Simulation summary

- intermetallic Fe₂CoPt₂Ni in P4mm, #99: HSE06 magnetic moment per atom 1.71 μB per atom